[DFT-PBEsol] YGaAlN₃ (Cm), uniaxial strain ∥ [100]: +1.5%: me* = 0.66 m_e
[DFT-PBE] quartz (silicon dioxide) (P3₂21), (0001) biaxial strain, ε = +1.6%: lattice parameter along the a axis = 5.110 angstrom, cell parameter along the c axis = 5.500 angstrom, density = 2.407 g/cc, nearest-neighbor distance averaged over all atoms = 1.626 angstrom, shortest bond length from Si to its first coordination sphere = 1.626 angstrom, longest Si bond length in the first coordination shell = 1.628 angstrom [observed: unstrained SiO2 (quartz (low, below 573 C), P3121): a = 4.913, c = 5.404 Å; unstrained SiO2 (quartz, P3121): density = 2651 kg/m³, or 2.651 g/cm³ (single crystal, trigonal 32)]